compound	case	method	remark	result
amorphous InGaZnO4 (cooled at 3 K/ps)	O atom (bonded to 2 In, 1 Ga and 1 Zn at 1.98 to 2.16 Å), defect-free, quenched sample 1	LAK on r²SCAN geometries	such values missed their lab check; a learned potential made the glass	NQCC C_Q for ¹⁷O 1.16 MHz
amorphous In-Ga oxide (In:Ga = 1:5)	O atom (bonded to 2 In and 1 Ga; 3.59 Å from the defect) at an O vacancy (charge 0; the missing O was bonded to 2 In and 2 Ga; nearest metals In at 2.0 Å, In at 2.0 Å, Ga at 2.1 Å, Ga at 2.5 Å and Ga at 3.1 Å)	LAK on r²SCAN geometries	such values missed their lab check; a learned potential made the glass	NQCC C_Q for ¹⁷O 5.29 MHz
a-In-Ga-O (cation ratio In:Ga = 1:1)	O atom (bonded to 2 In and 1 Ga at 1.93 to 2.13 Å), defect-free, quenched sample 3	LAK on r²SCAN geometries	such values missed their lab check; a learned potential made the glass	NQCC C_Q for ¹⁷O 5.13 MHz
In-Ga-Zn oxide (amorphous, 2:1:3 metal atomic ratio)	O atom (bonded to 2 In and 2 Zn at 1.88 to 2.39 Å), defect-free, quenched sample 1	r²SCAN with semicore states	such values missed their lab check; a learned potential made the glass	NQCC C_Q for ¹⁷O 3.44 MHz
a-Ga-Zn-O (cation ratio Ga:Zn = 1:5)	O atom (bonded to 4 Zn; 3.06 Å from the defect) at an O vacancy holding one H (charge +1; as H on metal; the missing O was bonded to 4 Zn; nearest metals Zn at 1.7 Å, Zn at 2.1 Å, Zn at 2.8 Å, Zn at 3.2 Å and Zn at 3.6 Å)	LAK on r²SCAN geometries	such values missed their lab check; a learned potential made the glass; includes a lasting rearrangement of the glass	NQCC C_Q for ¹⁷O -2.90 MHz
In-Ga-Zn oxide (amorphous, 1:2:1 metal atomic ratio)	O atom (bonded to 1 In and 2 Ga at 1.82 to 2.24 Å), defect-free, quenched sample 4	r2SCAN meta-GGA	such values missed their lab check; a learned potential made the glass	NQCC C_Q for ¹⁷O 5.61 MHz; asymmetry parameter η of the electric field gradient tensor 0.55
In-Ga-Zn oxide (amorphous, 4:1:1 metal atomic ratio)	O atom (bonded to 3 In; 3.74 Å from the defect) at interstitial H (charge -1; as a hydroxyl; nearest metals In at 2.3 Å, Zn at 2.4 Å, In at 2.5 Å, Zn at 2.5 Å and In at 2.7 Å)	LAK on r²SCAN geometries	such values missed their lab check; a learned potential made the glass; it may ionize in a larger cell; metals trap two of the electrons, and in HSE06 such forms are almost never as stable as charge +1	NQCC C_Q for ¹⁷O 2.49 MHz
a-Ga-Zn-O (cation ratio Ga:Zn = 1:2)	O atom (bonded to 4 Zn at 1.94 to 2.00 Å) (the lower in coupling of 2 such), defect-free, quenched sample 2	HSE06 on r²SCAN geometries	such values missed their lab check; a learned potential made the glass	NQCC C_Q for ¹⁷O -2.27 MHz
In-Ga-Zn oxide (amorphous, 2:1:2 metal atomic ratio)	O atom (bonded to 1 In, 1 Ga and 3 Zn at 1.95 to 2.46 Å), defect-free, quenched sample 3	HSE06 on r²SCAN geometries	such values missed their lab check; a learned potential made the glass	NQCC C_Q for ¹⁷O 2.73 MHz
In-Ga-Zn oxide (amorphous, 1:1:2 metal atomic ratio)	O atom (bonded to 1 In, 1 Ga and 2 Zn; 3.99 Å from the defect) at an O vacancy holding one H (charge +1; as H on metal; the missing O was bonded to 1 Ga and 2 Zn; nearest metals Zn at 1.7 Å, Zn at 1.8 Å, Ga at 2.6 Å, Zn at 3.1 Å and Ga at 3.2 Å)	LAK on r²SCAN geometries	such values missed their lab check; a learned potential made the glass	NQCC C_Q for ¹⁷O 2.52 MHz
In-Ga-Zn oxide (amorphous, 5:1:6 metal atomic ratio)	O atom (bonded to 3 In and 1 Ga; 3.23 Å from the defect) at an O vacancy holding one H (charge +1; as H on metal; the missing O was bonded to 2 In and 2 Zn; nearest metals Zn at 2.0 Å, In at 2.2 Å, Zn at 2.2 Å, In at 2.3 Å and Ga at 3.7 Å)	LAK on r²SCAN geometries	such values missed their lab check; a learned potential made the glass	NQCC C_Q for ¹⁷O 2.64 MHz
Ga₂O₃ (amorphous)	O atom (bonded to 3 Ga; 3.40 Å from the defect) at an O vacancy holding one H (charge +1; as H on metal; the missing O was bonded to 3 Ga; nearest metals Ga at 1.7 Å, Ga at 1.9 Å, Ga at 2.1 Å, Ga at 3.3 Å and Ga at 3.4 Å)	r2SCAN meta-GGA	such values missed their lab check; a learned potential made the glass	NQCC C_Q for ¹⁷O 5.36 MHz; asymmetry parameter η of the electric field gradient tensor 0.05